formula	symmetry	case	method	remark	result
Sn7Si	P3m1	-0.75% biaxial strain in the (10-10) plane	PBEsol	-	total energy per atom referenced to zero strain 1.024 meV per atom; average in-plane normal stress (+ tensile, − compressive) -0.686 GPa
OsCoSb4	P2/m	+1% biaxial strain in the (001) plane	SevenNet-l3i5 (machine-learned potential)	-	total energy per atom referenced to zero strain 1.687 meV per atom; average in-plane normal stress (+ tensile, − compressive) 1.244 GPa
MgZn4O5	Imm2	+2.4% uniaxial strain along [010], other dimensions held	PET-MAD-S 1.6 (machine-learned potential)	-	total energy per atom referenced to zero strain 4.610 meV per atom; uniaxial stress (tension positive) 5.119 GPa
ZrGeO4	Cmmm	+2% uniaxial strain along [100]	rigid-ion Morse (force field)	-	total energy per atom referenced to zero strain 4.713 meV per atom; uniaxial stress (tension positive) 6.757 GPa
Pb2HfRuO6	I4/m	-1.2% biaxial strain in the (110) plane	CHGNet 0.3.0 (machine-learned potential)	-	total energy per atom referenced to zero strain 2.679 meV per atom; average in-plane normal stress (+ tensile, − compressive) -2.961 GPa
GeTiO4	F-43m	-1.5% biaxial strain in the (001) plane	PET-OMat-S (machine-learned potential)	-	total energy per atom referenced to zero strain 2.283 meV per atom; average in-plane normal stress (+ tensile, − compressive) -1.041 GPa
BiNiO3	R3c	+4.5% biaxial strain in the (11-20) plane, other dimensions held	SevenNet-l3i5 (machine-learned potential)	-	total energy per atom referenced to zero strain 38.88 meV per atom; average in-plane normal stress (+ tensile, − compressive) 10.34 GPa
ScLaBiFeO6	R3	+0.75% uniaxial strain along [0001]	SevenNet-l3i5 (machine-learned potential)	not the ground state	total energy per atom referenced to zero strain 0.230 meV per atom; uniaxial stress (tension positive) 0.736 GPa
Ti4AlN3 MAX phase	-	-2% biaxial strain in the (0001) plane	PET-MAD-S 1.6 (machine-learned potential)	-	total energy per atom referenced to zero strain 11.38 meV per atom; average in-plane normal stress (+ tensile, − compressive) -8.273 GPa
SiGeO4	Cmmm	+3% uniaxial strain along [001], other dimensions held	rigid-ion Morse (force field)	-	total energy per atom referenced to zero strain 13.14 meV per atom; uniaxial stress (tension positive) 15.13 GPa
TiSi2O6	C222	+1% biaxial strain in the (001) plane	PW91	-	total energy per atom referenced to zero strain 0.921 meV per atom; average in-plane normal stress (+ tensile, − compressive) 1.107 GPa
wurtzite InN	-	+0.75% uniaxial strain along [1-100]	PBEsol	-	total energy per atom referenced to zero strain 0.348 meV per atom; uniaxial stress (tension positive) 1.135 GPa
HfZr3Si4	Pm	+1.2% shear strain between [100] and [010]	PET-OMat-S (machine-learned potential)	-	total energy per atom referenced to zero strain 0.557 meV per atom; shear stress τ 0.839 GPa
Ca3CdO4	Cmmm	-1.5% uniaxial strain along [100]	PET-OMAD-S (machine-learned potential)	-	total energy per atom referenced to zero strain 1.530 meV per atom; uniaxial stress (tension positive) -2.490 GPa
2H-Si	-	-2.25% biaxial strain in the (0001) plane, other dimensions held	modified Tersoff (force field)	-	total energy per atom referenced to zero strain 16.62 meV per atom; average in-plane normal stress (+ tensile, − compressive) -6.212 GPa
ordered GeS0.5Se0.25Te0.25	Pm	-1% biaxial strain in the (001) plane	rev-vdW-DF2	-	total energy per atom referenced to zero strain 1.538 meV per atom; average in-plane normal stress (+ tensile, − compressive) -0.961 GPa
HfRuP	P-62m	-2% biaxial strain in the (11-20) plane	PBEsol	doubtful	total energy per atom referenced to zero strain 15.24 meV per atom
FePdNi2	R3m	-3% uniaxial strain along [0001], other dimensions held	MACE-MPA-0 (machine-learned potential)	-	total energy per atom referenced to zero strain 13.17 meV per atom; uniaxial stress (tension positive) -11.50 GPa
hcp Mg	-	-2.4% biaxial strain in the (11-20) plane, other dimensions held	EAM (force field)	-	total energy per atom referenced to zero strain 7.260 meV per atom; average in-plane normal stress (+ tensile, − compressive) -2.322 GPa
CaMgFeH6	F-43m	+1.5% biaxial strain in the (110) plane	r²SCAN	-	total energy per atom referenced to zero strain 1.480 meV per atom; average in-plane normal stress (+ tensile, − compressive) 2.098 GPa
tetragonal KNbO3	-	+2.25% biaxial strain in the (001) plane	LDA	-	total energy per atom referenced to zero strain 15.83 meV per atom; average in-plane normal stress (+ tensile, − compressive) 9.203 GPa
ordered LiAlSi0.5Ge1.5O6	P1	+1.6% uniaxial strain along [100]	rigid-ion Morse (force field)	-	total energy per atom referenced to zero strain 1.221 meV per atom; uniaxial stress (tension positive) 2.313 GPa
Na6PBi	P-6m2	+0.75% biaxial strain in the (0001) plane	RPBE	-	total energy per atom referenced to zero strain 0.467 meV per atom; average in-plane normal stress (+ tensile, − compressive) 0.360 GPa
ordered W0.75Mo0.25O3	P4	-1.5% biaxial strain in the (001) plane, other dimensions held	PET-OMAD-S (machine-learned potential)	-	total energy per atom referenced to zero strain 3.231 meV per atom; average in-plane normal stress (+ tensile, − compressive) -2.705 GPa